Simulation summary

compound & theory & remark & result \\
\hline
Nb$_{5}$B$_{6}$(010) contact on Mg$_{2}$Si(111) & r2SCAN+rVV10 with HSE06 band edges & this method failed a lab check: a barrier's change between two metals on one substrate & electron barrier 0.243 eV; hole barrier 0.294 eV \\
Bi$_{2}$Se$_{3}$O$_{10}$(100) deposited on YN(100) & r2SCAN+rVV10 with HSE06 band edges & - & valence offset (film less substrate) -2.62 eV; conduction offset (film less substrate) 1.01 eV \\
K(110) contact on MoSe$_{2}$(0001) & r2SCAN+rVV10 with HSE06 band edges & this method failed a lab check: a barrier's change between two metals on one substrate & electron barrier 0.384 eV; hole barrier 1.02 eV \\
In$_{2}$Si$_{2}$O$_{7}$(110) deposited on NaErS$_{2}$(0001) & r2SCAN+rVV10 with HSE06 band edges & 4f levels left out & valence offset (film less substrate) -2.05 eV; conduction offset (film less substrate) -0.414 eV \\